Calculated properties

1. Ti6TaBi (Amm2): DFT (r2SCAN) d ln M/d ln V 2.03, bulk modulus B 111 GPa
2. hexagonal Y₄Al₃ (P6/mmm, no. 191): DFT (r2SCAN) d ln M/d ln V 0.07, bulk modulus B 62.2 GPa
3. orthorhombic Zr₂Co₂Ga (Immm, no. 71): DFT (r2SCAN) d ln M/d ln V 3.64, bulk modulus B 142 GPa
4. tetragonal MnCu₄Au₅ (P4/mmm, no. 123): DFT (r2SCAN) d ln M/d ln V 0.29, bulk modulus B 146 GPa